Y$_2$GeCl$_2$ (R$\bar{3}$m) / r2SCAN with spin-orbit coupling / Rashba contribution to the spin texture at the conduction band edge (r2SCAN): 0.00 % / valley splitting energy at the top of the valence band with the r2SCAN meta-GGA: 0.000 meV